Relaxed structures from a DFT study of Al on C's site next to Mg on C's site in C (Fd-3m)

They can include metastable forms, forms that only their symmetry keeps from distorting, and reference structures, such as a clean host or a free molecule. Many lattices were held, and may come from another functional. Learned potentials proposed many of the starting structures, and made any amorphous part.

A supercell with the defect (1 Al, 214 C and 1 Mg atoms, charge +1, net moment 2 μB), relaxed in HSE06:
216
Lattice="0 0 10.6793 0 -10.6793 0 10.6793 0 0" pbc="T T T"
C 4.085 -6.755 0.256
C 0.439 -10.241 0.443
C 4.007 -10.243 0.435
C 7.575 -10.244 0.44
C 2.217 -8.463 0.437
C 5.83 -8.5 0.413
C 9.331 -8.47 0.441
C 0.411 -6.699 0.434
C 7.573 -6.676 0.435
C 5.793 -4.887 0.437
C 9.343 -4.894 0.444
C 4.03 -3.08 0.434
C 7.571 -3.109 0.443
C 2.224 -1.333 0.444
C 5.8 -1.322 0.441
C 9.34 -1.33 0.445
C 0.435 -3.105 0.456
Mg 2.53 -5.2 0.749
C 3.103 -9.363 1.323
C 6.694 -9.364 1.328
C 10.214 -9.364 1.335
C 1.277 -7.607 1.339
C 4.97 -7.64 1.254
C 8.453 -7.568 1.332
C 6.693 -5.773 1.323
C 10.221 -5.784 1.334
C 8.457 -3.999 1.334
C 4.937 -3.947 1.339
C 3.114 -2.211 1.334
C 6.694 -2.205 1.335
C 10.217 -2.207 1.337
C 1.329 -0.447 1.334
C 4.898 -0.444 1.332
C 8.455 -0.446 1.334
C 1.215 -3.885 1.453
Al 3.756 -6.425 1.975
C 2.216 -10.243 2.226
C 5.791 -10.239 2.221
C 9.335 -10.242 2.225
C 0.407 -8.486 2.223
C 3.999 -8.511 2.218
C 7.569 -8.46 2.221
C 5.841 -6.669 2.218
C 9.337 -6.676 2.226
C 0.411 -4.884 2.249
C 7.573 -4.885 2.226
C 2.214 -3.081 2.249
C 5.816 -3.077 2.222
C 9.337 -3.107 2.23
C 0.437 -1.328 2.23
C 4.006 -1.328 2.226
C 7.572 -1.325 2.225
C 2.036 -6.754 2.304
C 4.085 -4.706 2.304
C 1.315 -9.363 3.119
C 4.899 -9.355 3.119
C 8.452 -9.347 3.116
C 6.685 -7.569 3.119
C 10.217 -7.57 3.12
C 8.453 -5.782 3.118
C 6.693 -3.984 3.119
C 10.207 -3.996 3.138
C 1.327 -2.198 3.138
C 4.9 -2.208 3.12
C 8.454 -2.216 3.119
C 3.112 -0.443 3.118
C 6.678 -0.442 3.116
C 10.226 -0.445 3.119
C 3.035 -7.639 3.19
C 1.277 -5.789 3.156
C 4.97 -5.705 3.19
C 3.119 -3.947 3.157
C 0.434 -10.242 4.011
C 4.002 -10.239 4.01
C 7.563 -10.233 4.005
C 2.194 -8.5 4.05
C 5.783 -8.453 4.003
C 9.336 -8.458 4.008
C 0.407 -6.673 4.036
C 7.569 -6.671 4.01
C 2.217 -4.887 4.013
C 5.83 -4.863 4.05
C 9.331 -4.891 4.02
C 0.439 -3.108 4.015
C 4.003 -3.077 4.036
C 7.572 -3.103 4.011
C 2.222 -1.322 4.02
C 5.788 -1.326 4.008
C 9.343 -1.333 4.008
C 3.998 -6.668 4.061
C 3.108 -9.364 4.914
C 6.674 -9.344 4.894
C 10.227 -9.347 4.897
C 1.314 -7.569 4.913
C 4.899 -7.569 4.905
C 8.452 -7.566 4.897
C 3.103 -5.773 4.913
C 6.694 -5.778 4.914
C 10.214 -5.785 4.914
C 1.33 -4 4.903
C 4.899 -3.984 4.913
C 8.453 -3.999 4.904
C 3.115 -2.204 4.914
C 6.677 -2.217 4.897
C 10.231 -2.222 4.902
C 1.329 -0.444 4.904
C 4.896 -0.442 4.897
C 8.453 -0.444 4.896
C 2.221 -10.244 5.794
C 5.785 -10.233 5.783
C 9.342 -10.236 5.786
C 0.434 -8.461 5.792
C 4.002 -8.46 5.789
C 7.563 -8.455 5.783
C 2.216 -6.676 5.793
C 5.79 -6.671 5.789
C 9.335 -6.675 5.792
C 0.439 -4.893 5.791
C 4.007 -4.885 5.793
C 7.574 -4.89 5.794
C 2.224 -3.109 5.791
C 5.791 -3.103 5.792
C 9.345 -3.112 5.79
C 0.442 -1.336 5.79
C 4.005 -1.325 5.792
C 7.567 -1.332 5.786
C 1.329 -9.354 6.673
C 4.896 -9.347 6.671
C 8.453 -9.347 6.673
C 3.112 -7.568 6.673
C 6.678 -7.566 6.671
C 10.226 -7.569 6.674
C 1.329 -5.784 6.677
C 4.898 -5.782 6.673
C 8.455 -5.785 6.675
C 3.115 -3.999 6.677
C 6.684 -3.999 6.673
C 10.234 -4.003 6.679
C 1.333 -2.225 6.679
C 4.899 -2.216 6.674
C 8.457 -2.223 6.677
C 3.115 -0.446 6.675
C 6.677 -0.444 6.673
C 10.233 -0.447 6.677
C 0.442 -10.24 7.565
C 4.006 -10.242 7.555
C 7.567 -10.236 7.561
C 2.222 -8.47 7.551
C 5.788 -8.458 7.555
C 9.343 -8.458 7.563
C 0.437 -6.68 7.557
C 4.006 -6.676 7.557
C 7.572 -6.675 7.555
C 2.224 -4.894 7.563
C 5.8 -4.891 7.551
C 9.34 -4.895 7.56
C 0.447 -3.117 7.57
C 4.01 -3.107 7.557
C 7.57 -3.112 7.565
C 2.225 -1.33 7.559
C 5.789 -1.333 7.563
C 9.347 -1.337 7.566
C 3.115 -9.364 8.434
C 6.677 -9.347 8.446
C 1.327 -7.588 8.427
C 4.9 -7.57 8.437
C 8.454 -7.569 8.446
C 3.114 -5.784 8.441
C 6.694 -5.785 8.434
C 10.217 -5.787 8.437
C 4.918 -3.996 8.427
C 3.118 -2.207 8.436
C 4.899 -0.445 8.445
C 10.231 -9.352 8.451
C 1.34 -4.01 8.456
C 8.459 -4.003 8.454
C 6.683 -2.222 8.451
C 10.238 -2.228 8.457
C 1.334 -0.449 8.454
C 8.457 -0.447 8.452
C 2.224 -10.241 9.338
C 5.791 -10.242 9.332
C 9.346 -10.24 9.341
C 0.439 -8.465 9.338
C 4.003 -8.486 9.306
C 7.572 -8.461 9.332
C 2.214 -6.699 9.31
C 5.816 -6.673 9.306
C 9.337 -6.68 9.336
C 0.435 -4.906 9.335
C 4.029 -4.884 9.31
C 7.571 -4.893 9.338
C 2.237 -3.105 9.335
C 5.795 -3.108 9.338
C 9.35 -3.117 9.346
C 0.447 -1.34 9.346
C 4.01 -1.328 9.336
C 7.571 -1.336 9.341
C 1.215 -5.904 10.115
C 3.234 -3.885 10.114
C 1.33 -9.353 10.229
C 4.899 -9.363 10.213
C 8.453 -9.354 10.228
C 3.119 -7.607 10.176
C 6.693 -7.569 10.213
C 10.207 -7.588 10.226
C 4.937 -5.789 10.176
C 8.457 -5.785 10.228
C 6.683 -4 10.229
C 10.236 -4.01 10.239
C 1.34 -2.227 10.239
C 4.919 -2.198 10.226
C 8.459 -2.225 10.232
C 3.115 -0.447 10.228
C 6.684 -0.444 10.228
C 10.234 -0.449 10.233
